Calculated properties

Within r2SCAN meta-GGA, Be on the Zr site (Be_Zr) in monoclinic ZrO2 (P21/c) (charge state 0) (remark: metastable, as the same atoms form a lower defect) is found to have a Bader charge of one Zr atom 3.1 Å from the defect center of 2.65 e, a Bader charge of one Zr atom 3.2 Å from the defect center of 2.66 e, a q_Bader(O) averaged over 2 atoms 3.4 Å from the defect center of -1.29 e, a Bader charge of one O atom 3.5 Å from the defect center of -1.30 e, a q_Bader(Zr) averaged over 2 atoms 3.6 Å from the defect center of 2.66 e and a Bader charge of one Zr atom 3.7 Å from the defect center of 2.66 e.